Crystal & System & Method & Remark & Result \\
\hline
bare molybdenum(110) & reaction MoCl5 → MoCl4* + Cl* at a full inhibitor layer of benzaldehyde (bound by benzaldehyde → C7H5O* + ½ H2; 2.0 per nm²), less one molecule per cell,, 1.54 nm² periodic slab, gas held at 10 Pa & transition-state theory on r²SCAN+rVV10 & not checked against measurements; an upper limit; with estimated vibrations & decadic logarithm of the reaction probability per incident molecule at 400 °C 0.0 \\
gas-phase oxidative addition Ir(MeCp) + CH4 → IrH(MeCp)(CH3) & - & transition-state theory with Eckart tunneling on ωB97M-V//ωB97X-D3(BJ) & this method missed its lab check on rates; a lower saddle may exist; one step's saddle wasn't found in DFT; needs a change of spin, so may be far slower; overstated, as the saddle lies below the reactants; may be far slower at low pressure; strong spin-orbit coupling is left out & log10 of the fraction of collisions leading to reaction at 100 °C (singlet path, high-pressure limit) 0.0; log10 of the fraction of collisions leading to reaction at 200 °C (singlet path, high-pressure limit) -0.1; log10 of the fraction of collisions leading to reaction at 300 °C (singlet path, high-pressure limit) -0.5; log10 of the fraction of collisions leading to reaction at 400 °C (singlet path, high-pressure limit) -0.9 \\
the gas-phase reaction Si(CH3)3(N(CH3)2) + SiCl(OSiH3)3 → SiCl(CH3)3 + Si(OSiH3)3(N(CH3)2) & second reactant: a molecular model of a chloride; surface modeled: silica & transition-state theory with Eckart tunneling on ωB97M-V//ωB97X-D3(BJ) & not checked against measurements; part of the path wasn't followed, so the barrier may be higher & high-pressure-limit log₁₀(reaction efficiency per collision) at 100 °C -22.6; high-pressure-limit log₁₀(reaction efficiency per collision) at 200 °C -19.8; high-pressure-limit log₁₀(reaction efficiency per collision) at 300 °C -18.0; high-pressure-limit log₁₀(reaction efficiency per collision) at 400 °C -16.7 \\
the gas-phase reaction WF6 + HOSiH2OSiH2OH → W(OSiH2OSiH2OH)F5 + HF & second reactant: a molecular model of a pair of neighbouring silanols; surface modeled: silica & transition-state theory with Eckart tunneling on ωB97M-V//ωB97X-D3(BJ) & not checked against measurements; a proton relay through the neighboring OH wasn't searched, and can be far lower & high-pressure-limit log₁₀(reaction efficiency per collision) at 100 °C -13.1; high-pressure-limit log₁₀(reaction efficiency per collision) at 200 °C -11.7; high-pressure-limit log₁₀(reaction efficiency per collision) at 300 °C -10.7; high-pressure-limit log₁₀(reaction efficiency per collision) at 400 °C -10.0 \\